Computed values

## La4BiAsSe2 in P2/m, neutral Se vacancy (site 1 of 2), 32-atom cell, from the pure elements
SevenNet-0 (machine-learned potential) results
formation energy: 4.3 eV

## Pt2S2SeTe in Cm, neutral S-on-Pt antisite (next to 3 S, 1 Se and 2 Te), 36-atom cell, from the pure elements
MACE-MPA-0 (machine-learned potential) results
remark: doubtful: it includes the strain energy of another functional's geometry
formation energy: 2.2 eV

## Bi3Te2Se in P-3m1, neutral Te vacancy (site 2 of 2), 36-atom cell, from the pure elements
rVV10 results
formation energy: 1.7 eV

## Hg3SSeTe in Imm2, No. 44, neutral Hg vacancy (next to 2 S and 2 Se), 30 atoms per supercell, pure elements as reference
PBEsol results
remark: doubtful
formation energy: 1.9 eV

## PtSrPoO6 in P312, No. 149, neutral Po self-interstitial, 27 atoms per supercell, pure elements as reference
LDA results
remark: doubtful: it includes the strain energy of another functional's geometry
formation energy: 1.2 eV

## SnGe11 in R3, No. 146, neutral Ge vacancy (site 4 of 7), 48-site supercell, μ_Sn at the Sn-rich limit
BEEF-vdW results
remark: doubtful: it includes the strain energy of another functional's geometry
formation energy: 1.4 eV

## Sc2In3AlN6 in Pmm2, neutral Sc-on-In antisite (site 3 of 3), 48-atom cell, from the pure elements
r²SCAN results
formation energy: -4.8 eV

## PdPtSi2 in P2_1/m, No. 11, neutral Pt vacancy, 32 atoms per supercell, pure elements as reference
PBEsol results
formation energy: 2.4 eV

## Sn2TaBa3O9 in P4/mmm, No. 123, neutral Ta self-interstitial, 30 atoms per supercell, pure elements as reference
r²SCAN+D3(BJ) results
formation energy: 5.3 eV

## ordered GeSe0.75Te0.25 in Pm, No. 6, neutral Se-on-Te antisite, 32 atoms per supercell, pure elements as reference
MACE-MPA-0 (machine-learned potential) results
remark: doubtful: it includes the strain energy of another functional's geometry
formation energy: -0.5 eV

## PdBaP in P-6m2, No. 187, neutral Ba vacancy, 24 atoms per supercell, pure elements as reference
r²SCAN results
formation energy: 4.4 eV

## ordered Sn0.4375Ge0.5625 in Cm, No. 8, neutral Sn vacancy (site 4 of 7), 48-site supercell, μ_Sn at the Sn-rich limit
MACE-MPA-0 (machine-learned potential) results
formation energy: 1.3 eV

## Ga3InAsSb3 in Pmm2, No. 25, neutral Sb vacancy (site 2 of 3), 32 atoms per supercell, pure elements as reference
PBEsol results
formation energy: 1.9 eV

## Ti3Ru2 in P4/mmm, neutral Ti-on-Ru antisite (site 2 of 2), 40-atom cell, Ru-rich
BEEF-vdW results
remark: doubtful: it includes the strain energy of another functional's geometry
formation energy: 3.0 eV

## ordered CdS0.2Te0.8 in Cm, No. 8, neutral Te vacancy (site 4 of 4), 30 atoms per supercell, pure elements as reference
PBEsol results
formation energy: 2.5 eV

## CaH12O6Cl2 in P321, neutral H interstitial, 42-atom cell, from the pure elements
LDA results
remark: doubtful: it includes the strain energy of another functional's geometry
formation energy: 3.4 eV

## AuHS in Aem2, No. 39, neutral Au vacancy, 48 atoms per supercell, pure elements as reference
r²SCAN+D4 results
remark: doubtful
formation energy: 1.0 eV

## Al4CoIr2 in R-3m, No. 166, neutral Al self-interstitial, 28 atoms per supercell, pure elements as reference
mBEEF results
remark: doubtful: it includes the strain energy of another functional's geometry
formation energy: -0.6 eV

## Ta4Co3 in P6/mmm, neutral Ta vacancy (15-fold site), 28-atom cell, Co-rich
HSE06 results
remark: doubtful: it includes the strain energy of another functional's geometry
formation energy: 4.1 eV

## SnRh3Sr2 in R-3m, No. 166, neutral Sn-on-Rh antisite, 24 atoms per supercell, pure elements as reference
PET-MAD-S 1.6 (machine-learned potential) results
formation energy: -0.3 eV

## K2P3 in Fddd, neutral K vacancy (10-fold site), 40-atom cell, K-rich
LDA results
remark: doubtful: it includes the strain energy of another functional's geometry
formation energy: 2.4 eV

## SnIr2Ba2Si in P4mm, No. 99, neutral Ir vacancy, 24 atoms per supercell, pure elements as reference
HSE06 results
remark: doubtful: it includes the strain energy of another functional's geometry
formation energy: 1.4 eV

## W4TaS9Te in R3m, No. 160, neutral Te-on-W antisite (site 1 of 4), 45 atoms per supercell, pure elements as reference
PET-OMat-S (machine-learned potential) results
remark: doubtful: it includes the strain energy of another functional's geometry
formation energy: 5.6 eV

## Cs2Ca2PAs in P4mm, neutral Cs vacancy (next to 2 As, 4 Ca, 4 Cs and 4 P), 48-atom cell, from the pure elements
r²SCAN+D4 results
formation energy: 2.1 eV